Simulation summary

AlPt2Mg3 (Fd-3m) was studied in revTPSS, where its density of states within about 0.4 eV of the Fermi level equals 0.371 states/eV per atom.